DFT results

Mg₂ZnO₃ [Cmmm] was studied in hybrid DFT (HSE06), where its calculated max. energy gap near EF equals 4.032 eV and its calculated ε(lowest unoccupied) − ε(highest occupied) equals 4.032 eV.